Simulation summary

Pb$_3$SiC$_2$ (No. 156), under 3 GPa by AM05 -> density of states within about 0.2 eV of the Fermi level 0.336 states/eV per atom
Zr$_2$Ti$_2$Si$_3$Ge (No. 6), [100], [001] shear strain component = +2.25% by PW91 -> density of states within about 0.2 eV of the Fermi level 0.293 states/eV per atom